Calculated properties

When NTe2O (P-1) is calculated with TASK, the computed E<sub>gap</sub> is 0.00 eV. When Sn3S5Te (P3m1) (on the lattice of Zr3S5Te) is calculated with HSE06, the computed E<sub>gap</sub> is 0.00 eV. When Ga<sub>3</sub>NP<sub>2</sub> (I-4m2, tetragonal) (uniaxial strain ∥ [001]: -1%) is calculated with HSE06, the computed E<sub>gap</sub> is 1.18 eV. We ran r2SCAN on FeAsS4 (C2/m) (remark: not the ground state; doubtful: the gap is so narrow that the bands may be crossed or inverted) and found that its computed E<sub>gap</sub> is 0.05 eV. When AgCs2AlF6 (Fm-3m) (on the lattice of AgTl2AlF6) is calculated with HSE06, the computed E<sub>gap</sub> is 5.70 eV. When Al<sub>4</sub>AsO<sub>3</sub> (I4/mmm, tetragonal) is calculated with r2SCAN, the computed E<sub>gap</sub> is 0.00 eV. We ran PBEsol on Sr<sub>2</sub>Mg<sub>3</sub>AsP<sub>7</sub> (Cm, monoclinic) and found that its computed E<sub>gap</sub> is 0.67 eV. When CSe (Pnma, orthorhombic) (under an applied pressure of 1.5 GPa) is calculated with mBJ, the computed E<sub>gap</sub> is 2.37 eV. We ran HSE06 on Si<sub>2</sub>CGe (I-42d, tetragonal) ((001)-plane biaxial strain: -1.5%) and found that its computed E<sub>gap</sub> is 1.29 eV. We ran PBEsol0 on LaYO<sub>4</sub> (P1, triclinic) ((010)-plane biaxial strain: +1.5%) and found that its computed E<sub>gap</sub> is 5.07 eV. When SrMgLa<sub>2</sub> (Pmm2, orthorhombic) is calculated with r2SCAN+SOC, the computed E<sub>gap</sub> is 0.00 eV. When InTiAl<sub>2</sub>Sb<sub>4</sub> (I-4, tetragonal) is calculated with r2SCAN, the computed E<sub>gap</sub> is 0.00 eV. We ran DD-RSH-CAM on ZnGeO<sub>3</sub> ilmenite and found that its computed E<sub>gap</sub> is 6.05 eV. When Cs2SrMnBr6 (Fm-3m) is calculated with GW (G0W0 from HSE06), the computed E<sub>gap</sub> is 6.04 eV. When BaScAuTe<sub>3</sub> (Cmcm, orthorhombic) is calculated with PBEsol, the computed E<sub>gap</sub> is 0.15 eV. When CaLaPtCu (Amm2, orthorhombic) is calculated with WC, the computed E<sub>gap</sub> is 0.00 eV. When Hf<sub>3</sub>S<sub>4</sub>Se<sub>2</sub> (P3m1, trigonal) is calculated with DD-RSH-CAM, the computed E<sub>gap</sub> is 1.49 eV. We ran HSE06 on CaCuF<sub>6</sub> (R-3, rhombohedral) (remark: doubtful: the run may have ended in a false, metastable or unconverged electronic or spin state) and found that its computed E<sub>gap</sub> is 0.00 eV. We ran HSE06 on Ca<sub>4</sub>YScS<sub>6</sub> (C2/m, monoclinic) (at the lattice parameters of Ca<sub>4</sub>YScSe<sub>6</sub>) and found that its computed E<sub>gap</sub> is 0.00 eV. We ran r2SCAN on Ga<sub>2</sub>AlP<sub>2</sub>As (I-4m2, tetragonal) and found that its computed E<sub>gap</sub> is 1.77 eV. We ran LDA on TaWGe<sub>2</sub>Si<sub>2</sub> (Cmmm, orthorhombic) and found that its computed E<sub>gap</sub> is 0.00 eV. When ScB<sub>3</sub>N<sub>4</sub> (Pm, monoclinic) is calculated with RS-DDH, the computed E<sub>gap</sub> is 2.08 eV. When CrMnAl (I4mm, tetragonal) is calculated with HSE06, the computed E<sub>gap</sub> is 0.00 eV. We ran HISS+SOC on MgPd<sub>2</sub>Zn (Cmmm, orthorhombic) and found that its computed E<sub>gap</sub> is 0.00 eV. We ran HSE06+D3(BJ) on VF<sub>5</sub> (Cc, monoclinic) (under an applied pressure of 0.5 GPa) and found that its computed E<sub>gap</sub> is 5.43 eV. We ran optB86b-vdW+U on Fr5CuO2Te (P4/mmm) (-3% biaxial strain in the (110) plane) and found that its computed E<sub>gap</sub> is 0.46 eV. We ran LDA on In2STe2 (I41md) and found that its computed E<sub>gap</sub> is 1.01 eV. We ran LDA on CoPt<sub>3</sub> (C2/m, monoclinic) and found that its computed E<sub>gap</sub> is 0.00 eV. We ran RS-DDH on Hf<sub>2</sub>TiS<sub>5</sub>Se (Cm, monoclinic) and found that its computed E<sub>gap</sub> is 1.05 eV. We ran r2SCAN on Ag<sub>4</sub>S<sub>3</sub>O<sub>3</sub> (P1, triclinic) ((100)-plane biaxial strain: +1%) and found that its computed E<sub>gap</sub> is 0.24 eV. When Sc<sub>3</sub>Se<sub>2</sub>SF<sub>3</sub> (R32, rhombohedral) is calculated with r2SCAN+SOC, the computed E<sub>gap</sub> is 1.30 eV. When Sc<sub>4</sub>Au<sub>4</sub>Cu<sub>3</sub>Ag (I4mm, tetragonal) is calculated with HISS, the computed E<sub>gap</sub> is 0.00 eV.